| Formula | Symmetry | Case | Theory | Remark | Result |
|---|---|---|---|---|---|
| hydroxylated α-cristobalite SiO2(101) (single silanols, 4.9 OH/nm²) | - | C atom (in C2H6OSSb; bonded to 2 H, O and C) of the adsorbed product of the step O-Sb(OEt)2* + H2S → O-Sb(OEt)(SH)* + EtOH (earlier: Sb(OEt)3 binds at O-H and loses OEt as EtOH), coverage 0.61 per nm² | r2SCAN on r2SCAN+rVV10 geometries | the product may have lower forms | Bader charge of C (ground state) 0.47 e |
| NH2/NH-terminated β-Si3N4(0001) with 6.0 NH2 nm⁻² and 6.0 NH nm⁻² | - | C atom (in a molecule with no bond to the surface; bonded to 2 H, O and C) of intact adsorbed BuOH, coverage 0.67 per nm² | r2SCAN on r2SCAN+rVV10 geometries | - | Bader charge of C (ground state) 0.57 e; Bader charge of C (with the core hole, counting its charge) -0.55 e; adsorbate's gain of Bader electrons with the core hole (which overstates the charge transfer) 0.09 |
| 4H-SiC | P6_3mc | silver substitutional on silicon, 4H polytype, charge -3, on the Si site with 4 C at 1.88 to 1.89 Å, atom: C with 3 Si at 1.79 Å and 1 Ag at 2.14 Å, 2.1 Å from the defect | DFT-r2SCAN | - | Bader charge of C (ground state) -2.56 e; change in the Bader charge of C (from the perfect crystal) 0.17 e |